Computed values

| compound | symmetry | method | result |
|---|---|---|---|
| ZnBaO₂ | Pnma | DFT-r2SCAN | avg. Bader charge (Ba) 1.54 e; avg. Bader charge (Zn) 1.18 e; avg. Bader charge (O) -1.36 e |
| Zn₁₂Au₅Ca₂ | R3̄m | DFT-r2SCAN | avg. Bader charge (Ca) 1.41 e; avg. Bader charge (Au) -0.70 e; avg. Bader charge (Zn) 0.06 e |